Compound & Space group & System & Theory & Remark & Result \\
\hline
NbC & Fm-3m & interstitial In ($\mathrm{In_{i}}$) & optB86b-vdW on r2SCAN geometries & not checked against measurements; it pushes an atom of C off its site & solution energy (against bulk In) 10.80 eV \\
TiC & Fm-3m & interstitial F ($\mathrm{F_{i}}$), most stable site, F takes a site of C and pushes that atom out, F next to 6 Ti and 1 C, host C displaced off the lattice sites, F taken from HF with release of H2 & r2SCAN+rVV10 on rescaled r2SCAN geometries & not checked against measurements & solution energy (without zero-point energy) 1.92 eV; solution energy (with zero-point energy from r2SCAN) 1.86 eV \\
Au & Fm-3m & Ir on a lattice site (IrAu) & optB86b-vdW on r2SCAN geometries & not checked against measurements & solution energy (against bulk Ir) 1.17 eV \\
Ti2CN & I41/amd & O trapped at a vacancy of Ti, O next to 5 Ti, host C displaced off the lattice sites, including the vacancy's formation, O taken from O2 gas, removed Ti referred to the pure element & DFT (r2SCAN) & not checked against measurements & solution energy (without zero-point energy) 2.18 eV; solution energy (with zero-point energy) 2.20 eV \\
CoSi$_2$ & Fm-3m & interstitial Zn ($\mathrm{Zn_{i}}$) & DFT (r2SCAN) & not checked against measurements; it pushes an atom of Co off its site & solution energy (against bulk Zn) 1.52 eV \\
a-TiSi$_2$O$_6$ & - & one NO molecule, at one cell's lowest site, centred 2.93 Å from the nearest atom of the undisturbed glass, closest contact N to Ti 2.46 Å & rev-vdW-DF2 on r2SCAN+rVV10 geometries & not checked against measurements; a learned potential made the glass; the search can miss sites where the gas takes an electron or reacts & solution energy (from the free gas, negative if bound) -0.50 eV \\
interstitially incorporated Ru in amorphous TiSi$_2$O$_6$ & - & charge +1, Fermi level at mid-gap, mean over cells' lowest sites & r2SCAN+rVV10 on r2SCAN geometries & not checked against measurements; a learned potential made the glass; charge or spin leaves the guest in some cells & solution energy (against bulk Ru) 2.50 eV; solution energy (against a free Ru atom) -4.17 eV \\
VN & P-6m2 & Pd on V's site & optB86b-vdW on r2SCAN geometries & not checked against measurements & solution energy (against bulk Pd and bulk V) 5.41 eV \\
IrAl & Pm-3m & Mo on Ir's site & PBEsol on r2SCAN geometries & not checked against measurements; may not be converged with the cell's size & solution energy (against bulk Mo and bulk Ir) 1.10 eV \\
Ni$_2$Si & Pnma & Na at the Ni position (NaNi), the lowest of the inequivalent sites, rich limits set by the pure elements or spontaneous vacancies, ignoring other compounds & optB86b-vdW on r2SCAN geometries & not checked against measurements & solution energy (Ni-rich, Na from bulk Na) 2.55 eV; solution energy (Si-rich, Na from bulk Na) 1.75 eV \\
V$_2$N & P-31m & interstitial Zn ($\mathrm{Zn_{i}}$) & DFT (r2SCAN) & not checked against measurements & solution energy (against bulk Zn) 5.22 eV \\
interstitially incorporated W in amorphous Zr$_2$Al$_2$O$_7$ & - & charge 0, mean over cells' lowest sites & DFT (r2SCAN) & not checked against measurements; a learned potential made the glass; an electronic state is unsure & solution energy (against bulk W) 4.42 eV; solution energy (against a free W atom) -3.50 eV \\
a-ZrSiO$_4$ & - & one triplet O2 molecule, at one cell's lowest site, centred 2.42 Å from the nearest atom of the undisturbed glass, closest contact O to O 2.60 Å & r2SCAN+rVV10 & not checked against measurements; a learned potential made the glass; the search can miss sites where the gas takes an electron or reacts & solution energy (from the free gas, negative if bound) 0.02 eV; zero-point correction to the solution energy 0.04 eV \\
a-In$_2$O$_3$ & - & one H2 molecule, at one cell's lowest site, centred 2.08 Å from the nearest atom of the undisturbed glass, closest contact H to O 1.89 Å & r2SCAN+rVV10 & not checked against measurements; a learned potential made the glass; for the intact gas, which may also react with the glass & solution energy (from the free gas, negative if bound) 0.36 eV; zero-point correction to the solution energy 0.17 eV \\
W & Im-3m & Sc on a lattice site (ScW) & optB86b-vdW on r2SCAN geometries & not checked against measurements & solution energy (against bulk Sc) -0.03 eV \\
NiSi$_2$ & Fm-3m & Na at the Ni position (NaNi) & PBEsol on r2SCAN geometries & not checked against measurements & solution energy (against bulk Na and bulk Ni) 6.15 eV \\
PtAl$_2$ & Fm-3m & interstitial S ($\mathrm{S_{i}}$), most stable site, S takes a site of Pt and pushes that atom out, S next to 8 Al, host Pt displaced off the lattice sites, S taken from H2S with release of H2 & r2SCAN+rVV10 on rescaled r2SCAN geometries & not checked against measurements; the lowest interstitial has a host atom off its site, which may take a high barrier to reach; in the undisturbed crystal it would dissolve less, bind to vacancies much more strongly and perhaps move faster & solution energy (without zero-point energy) -0.19 eV; solution energy (with zero-point energy from r2SCAN) -0.29 eV \\
TiB2 & P6/mmm & Rh on B's site, rich limits set by the pure elements or spontaneous vacancies, ignoring other compounds & DFT (r2SCAN) & not checked against measurements; may not be converged with the cell's size & solution energy (Ti-rich, Rh from bulk Rh) 4.11 eV; solution energy (B-rich, Rh from bulk Rh) 5.79 eV \\
extra Y atom in OSG (SiCOH) in which one quarter of the bridges are CH$_2$ & - & charge 0, mean over cells' lowest sites & DFT (r2SCAN) & not checked against measurements; the glass is a bond-switching model & solution energy (against bulk Y) 0.90 eV; solution energy (against a free Y atom) -3.21 eV \\
Ni$_2$Al$_3$ & P-3m1 & fluorine trapped by the aluminum vacancy, the lowest of the inequivalent Al sites, F next to 2 Al, one Ni atom moved from its own site to a site of Al, including the vacancy's formation, F taken from F2 gas, removed Al referred to the pure element & DFT (r2SCAN) & not checked against measurements & solution energy (without zero-point energy) -0.15 eV; solution energy (with zero-point energy) -0.13 eV \\
interstitial W atom in organosilicate glass (SiCOH) with CH3:Si = 1:1 & - & charge +1, Fermi level at mid-gap, mean over cells' lowest sites & DFT (r2SCAN) & not checked against measurements; the glass is a bond-switching model & solution energy (against bulk W) 5.55 eV; solution energy (against a free W atom) -2.38 eV \\
OsAl & Pm-3m & La at the Os position (LaOs) & PBEsol on r2SCAN geometries & not checked against measurements & solution energy (against bulk La and bulk Os) 2.78 eV \\
extra silver atom in amorphous hydrogenated silicon carbide (a-SiC:H) with H content of 42% & - & charge 0, mean over cells' lowest sites & DD-PBE0 on r2SCAN geometries & not checked against measurements; the glass is a bond-switching model & solution energy (against a free Ag atom) -0.18 eV \\
an extra Rh atom in amorphous La2Si2O7 & - & charge +2, Fermi level at mid-gap, mean over cells' lowest sites & DFT (r2SCAN) & not checked against measurements; a learned potential made the glass; the glass settled further in some cells & solution energy (against bulk Rh) 2.55 eV; solution energy (against a free Rh atom) -2.86 eV \\